{"compound": "fluorinated bixbyite Y2O3(111), with 3.1 bridging F per nm²", "system": "surface Y atom (bonded to 5 O; 1.1 Å below the surface's top heavy atom; one of 3 alike)", "method": "HSE06 ΔSCF on r2SCAN+rVV10 geometries", "remark": "its lab check passed, but had no case like this; less sure for a transition metal in a compound", "core-level Y 3d5/2 binding-energy shift (relative to the substrate's own line) [eV]": 0.06}